DFT results

Q: What does DFT (r2SCAN) give for In2Ga2PSb3 (P3m1) (under biaxial strain of -0.8% in the (0001) plane)?
A: The total energy per atom referenced to zero strain is 1.379 meV atom⁻¹ and the average in-plane stress (σxx + σyy)/2 (tensile > 0) is -0.892 GPa.

Task: estimate the DFT (r2SCAN) result for LaFeCuAl5 (Imm2) (shear strain of +2.25% between the [001] and [010] directions).
Answer: mean distance to the closest neighbouring atom 2.482 angstrom, shortest center-to-vertex distance in the La coordination polyhedron 3.223 angstrom and longest La–neighbour distance in the first coordination sphere 3.630 angstrom

Q: What does DFT (r2SCAN) give for TaPdNi2 (P4/mmm) (on the lattice of TaFeNi2)?
A: The net magnetic moment μ is 0.17 μ_B/atom.

Q: What does hybrid DFT (HSE06) give for Ba2FeTaO6 (P4/mmm) (under biaxial strain of +0.8% in the (001) plane) (remark: not the ground state)?
A: The net magnetic moment μ is 0.50 μ_B/atom.

Q: What does MACE-MPA-0 (machine-learned potential) give for Ti2ZrCo3 (P4/mmm)?
A: The elastic stiffness coefficient c44 is 34.16 GPa, the Poisson's ratio νH in the Hill approximation is 0.366, the longitudinal wave speed cL in a polycrystal is 5.433 km s⁻¹, the vt (polycrystal) is 2.495 km s⁻¹ and the Debye temperature from elastic constants is 346.2 K.

Task: estimate the DFT (LDA) result for LaHBrI (P-3m1).
Answer: average volume per atom 25.8 Å3/atom

Q: What does r2SCAN+D3(BJ) give for PF3 (Ama2) (remark: doubtful: two programs disagree under rev-vdW-DF2)?
A: The average volume per atom is 16.3 Å3/atom.

Task: estimate the r2SCAN+D3(BJ)-ATM result for C16H4Br4N4 (P-1).
Answer: formation energy 0.12 eV atom⁻¹

Q: What does DFT (r2SCAN) give for Pb2OSe (P4/nmm) (remark: doubtful)?
A: The effective mass of electrons is 0.24 m0.

Task: estimate the hybrid DFT (HSE06) result for cubic antiperovskite Sr3SiO (Pm-3m).
Answer: formation energy -1.35 eV atom⁻¹

Task: estimate the PET-OMAD-S (machine-learned potential) result for Ti4TaC5 (I4/m).
Answer: bulk modulus 258 GPa

Q: What does DFT (r2SCAN) give for SrHg2Ga2 (P4/nmm) (-1% biaxial strain in the (110) plane)?
A: The strain perpendicular to the (110) plane is 0.885 %.

Task: estimate the HSE12s+SOC result for ordered CoGa0.8Al0.2 (P4/mmm) (uniaxially strained by -0.75% along [110]).
Answer: calculated E_gap 0.00 eV

Q: What does rVV10 give for CSe2 (P42/mnm) (remark: doubtful)?
A: The hole conductivity effective mass (directional harmonic mean) is 0.958 m0.

Task: estimate the LAK result for TaW4Mo5 (P4/mmm).
Answer: reflectance (589 nm) 53.90 %, refractive index n (λ = 589 nm) 3.461, optical constant k at λ = 589 nm 3.183, refractive index n (λ = 193 nm) 1.314 and optical constant k at λ = 193 nm 3.554

Q: What does MACE-MPA-0 (machine-learned potential) give for VS2 (R-3m) (remark: doubtful: it includes the strain energy of another functional's geometry)?
A: The formation energy is -0.82 eV atom⁻¹.